r²SCAN run on Cs2NH5 (Cm, #8) finished: electron band mass = 0.94 mₑ
LDA run on beta-HgS (F-43m), V substituting for Hg, 1 in 27 (remark: doubtful: the moment doesn't fit the electron count, so bands are partly filled on this k-mesh) finished: net magnetic moment of the simulation cell (spin only) = 2.29 μB, largest local magnetic moment (spin contribution) = 2.144 μB
r²SCAN run on Cd2Zn2Se3Te (Pm), neutral Te-on-Cd antisite (site 3 of 4), 32-atom cell (remark: doubtful: the moment doesn't fit the electron count, so bands are partly filled on this k-mesh) finished: net magnetic moment of the simulation cell (spin only) = 1.778 μB, largest local magnetic moment (spin contribution) = 0.608 μB
r²SCAN run on CrLiSe2, (11-20)-oriented slab, ≈7-Å-thick layer, film plane {110} in the underlying cubic frame, outermost Li exchanged for K finished: magnetization M = 0.8 μ_B/atom
r²SCAN run on MoW6Ta (P4/mmm, #123), Zr_Ta, site fraction 1/4 finished: energy of substitution = 0.7 eV
r2SCAN+SOC run on Rh4Ru (R-3m, #166) finished: V/N = 14 Å³ per atom
HSE06 run on potassium metatantalate (KTaO3) (C2/c, #15), (1 1 0) slab, film 7.8 angstroms in thickness finished: ⟨dNN⟩ = 2.021 Å, extent of the slab's atomic coordinates along the surface normal = 7.184 Å, shortest interatomic distance = 1.771 Å
MACE-MPA-0 (machine-learned potential) run on IrWHf2O8 (Cmm2, #35) finished: V/N = 12 Å³ per atom
r2SCAN+rVV10 run on SnPb5Se6 (Amm2, #38), atomically thin sheet, number of layers: 1 (remark: doubtful) finished: E_vac − E_CBM = 2.9 eV
GGA-PBEsol run on TiHf6N7 (R-3m, #166), Se_N (site 1 of 4), 14.3% Se doping finished: density of states within about 0.4 eV of the Fermi energy = 0.382 states/eV per atom
GGA-PBEsol run on In5IrCe (P4/mmm, #123), Mn_Ir, site fraction 1/4 finished: cell parameter a = 4.651 Å, cell parameter along the c axis = 7.411 Å, avg. dopant–NN distance (8 neighbors) = 2.737 Å, change in average atomic volume = 0.170 %
r²SCAN run on Cu2PuSi2 (I4/mmm, #139) (remark: not the ground state) finished: density of states within about 0.2 eV of the Fermi energy = 0.456 states/eV per atom, spin polarisation near the Fermi level = 46.09 %, largest local magnetic moment (spin contribution) = 4.801 μB